First-principles data

Se_Cl (site 5 of 6) in Li2AgMnCl6 (P1, triclinic) (dopant: Se, 5.56%) was studied in DFT-r2SCAN (remark: doubtful), where its total magnetic moment per cell equals 11 μ_B and its largest atomic spin magnetic moment equals 3.920 μ_B. Ag_Rh in Y4RhAl (F-43m, cubic) (1 out of 4) was studied in DFT-PBEsol, where its electronic DOS in a window of about ±0.4 eV centered on the Fermi energy equals 0.920 states/eV per atom. When Cu2CdSnS4 (I-42m) is measured, the band gap is 1.24 eV (stannite, 300 K, direct, average or recommended value). Within CAM-B3LYP, stannite copper cadmium tin sulphide (remark: doubtful) is found to have a calculated maximum gap around the Fermi energy of 3.662 eV. Ba3FeBi2O9 (P-3m1, trigonal) was studied in DFT-HSE06, where its electronic DOS in a window of about ±0.4 eV centered on the Fermi energy equals 0.064 states/eV per atom, its spin polarisation near the Fermi level equals -40.14 % and its largest atomic spin magnetic moment equals 4.093 μ_B. Within DFT-HSE06, Ni3Ga7 (Im-3m, cubic) is found to have an electronic DOS in a window of about ±0.4 eV centered on the Fermi energy of 0.192 states/eV per atom. I_Te in 1T-palladium ditelluride (dopant: I, 16.7%) was studied in DFT-r2SCAN, where its electronic DOS in a window of about ±0.4 eV centered on the Fermi energy equals 0.518 states/eV per atom. a (110)-oriented quaternary Heusler TiFeCoSn surface (6.3 Å thick film) was studied in PBEsol+DMFT, where its calculated band-gap energy equals 0.00 eV. A 2D sheet of ordered MoTe1.25Se0.5S0.25 was studied in TASK, where its calculated band-gap energy equals 1.41 eV. A 2D sheet of MnSnSe4 (C2/m, monoclinic) (2-layer stack) was studied in r²SCAN+rVV10 (remark: doubtful: the average over energy may be far from the value at the Fermi level itself, and can even change the other way), where its electronic DOS in a window of about ±0.2 eV centered on the Fermi energy equals 0.173 states/eV per atom and its spin polarisation near the Fermi level equals 39.59 %. Within r²SCAN0, Ga_Ge in clinopyroxene cobalt metagermanate (1 out of 8) is found to have a calculated energy gap between occupied and unoccupied states of 2.038 eV, a total magnetic moment per cell of 25 μ_B and a largest atomic spin magnetic moment of 3.235 μ_B. Within HISS, a (100)-oriented ordered Cd0.6Zn0.4Te surface (I-4m2, tetragonal) (6.7 Å thick film) (remark: doubtful: it includes the strain energy of another functional's geometry) is found to have a surface energy per unit area of 0.31 J/m². V_Te⁰ in KBiSTe (R3m, rhombohedral) (28-atom supercell, referenced to the pure elements) was studied in DFT-PBEsol, where its defect formation enthalpy ΔHf equals 1.75 eV. Within PET-OMAD-S (machine-learned potential), Nb_Ti (site 2 of 2) in Ti4SnPN2 (P-6m2, hexagonal) (1 out of 16) is found to have a substitution energy of 1.00 eV. Y8ZnP3Te4 (R-3m, rhombohedral) was studied in WC, where its electronic DOS in a window of about ±0.4 eV centered on the Fermi energy equals 0.444 states/eV per atom. B substituting for C in Sc5C (R-3m) (1 in 4) was studied in TM, where its electronic DOS in a window of about ±0.4 eV centered on the Fermi energy equals 1.388 states/eV per atom. Within DFT-HSE06, B_C (site 1 of 3) in Ti3MoC3N (R3m, rhombohedral) (1 out of 12) is found to have a substitution energy of 0.05 eV.